First-principles data

formula	symmetry	functional	hydrostatic bulk modulus [GPa]
MgCd2S3	Cmc21	r2SCAN+rVV10, under hydrostatic pressure	62
beta-MgMoO4	C2/m	r2SCAN, under hydrostatic pressure	92
NdVO4	I41/amd	r2SCAN, under hydrostatic pressure	125
Pb₃ZrTi₂O₉	Pmm2	r2SCAN, under hydrostatic pressure	71
Cu₁₆MgCd₇O₃₂	I4̄	r2SCAN+U, under hydrostatic pressure	143
FeSe2	Pa-3	r2SCAN, under hydrostatic pressure	124